## Si₃H₈/CoSi(100) (Co/Si termination, acac precoverage 2.6 × 10¹⁴ cm⁻²), 1.56 nm² cell, acac: acetylacetonate
r²SCAN+rVV10//rev-vdW-DF2 results
remark: the same calculation in rev-vdW-DF2 missed its lab check on clean surfaces; an adsorbate has partly split; it may split as it lands; the slab's lower magnetic state isn't used
Ead (negative = bound): -1.93 eV